compound  space group  case  theory  result
Cd4PbSTe4  R3m, No. 160  -  TASK  reciprocal of the direction-averaged inverse hole effective mass 0.427 mₑ
CaPt3Ga4  P4/mmm, No. 123  fixed SrPt3Ga4 cell  DFT-PBEsol  ab-plane electron-phonon resistivity at 300 K 17.39 micro-ohm cm; e-ph resistivity at 300 K (I ∥ c) 28.46 micro-ohm cm; λ_ep 0.610; electron mean free path (EMFP) at 300 K 6.161 nm